First-principles data

crystal, symmetry, system, method, remark, net magnetic moment [μB per atom]
rhombohedral Co2Pd2Ni, R3m, "(11-20)-oriented surface, film 5.2 angstroms in thickness", r2SCAN, -, 1.04
Mg4CuO5, I4/mmm, "(110) surface, 6.3 Å film", PBEsol, -, 0.05
rhombohedral Rh2Ni3, R-3m, "(10-11)-oriented surface, film 8.9 angstroms in thickness", r2SCAN, -, 0.83
tetragonal CoPtCu2, I-4m2, -, r2SCAN, "doubtful: the run may have ended in a false, metastable or unconverged electronic or spin state", 0.59
CdNiF4, -, "(010) film, about 10 Å thick ({110} on the underlying tetragonal axes)", PBEsol, -, 0.33
trigonal CrTiHfN3, P3m1, "(11-20)-oriented surface, film 9.2 angstroms in thickness", HSE03, "not the ground state; doubtful: the cells may be in different spin or electronic states, so their differences needn't come from the stated change", 0.39
Fe2CoB2, P4/mbm, "(101) surface, 7.6 Å film", r2SCAN, -, 1.28
tetragonal Ta2WMn, P4/mmm, "(110)-oriented surface, film 6.6 angstroms in thickness", WC, -, 0.21
orthorhombic Ti3Cr2N5, Immm, "(001)-oriented surface, film 21.9 angstroms in thickness", r2SCAN, -, 0.48
tetragonal Nb6MoCr, I4/mmm, "(100)-oriented surface, film 6.8 angstroms in thickness", r2SCAN, doubtful, 0.13
FeTa2S6, C2/m, "sheet, 2 layers", r2SCAN, -, 0.27
orthorhombic chromium sulfide chloride (CrSCl), Pmmn, -, HSE12, -, 1.00
orthorhombic Fe4Co, Fmmm, "(010)-oriented surface, film 7.9 angstroms in thickness", HSE06, -, 2.70
RuNiSi, -, "(001) thin film, ≈10-Å-thick layer with the outermost Ni substituted by Co, indices in the ordered crystal's lattice basis", PBEsol, -, 0.24
triclinic Co2Pt3Ni, P1, -, PBEsol, -, 0.88
rhombohedral CoPt, R3m, "(11-20)-oriented surface, film 4.0 angstroms in thickness", BEEF-vdW, -, 1.20